Simulation summary

Compound  System  Theory  Remark  E_seg relative to a substitutional site in bulk Mo (negative if bound) [eV]
Sn at the [1-10] Σ11 (113) symmetric tilt grain boundary in bcc Mo  substitutional at the most compressed Mo site, one solute per 0.99 nm²  r2SCAN  this method missed its lab check  -0.30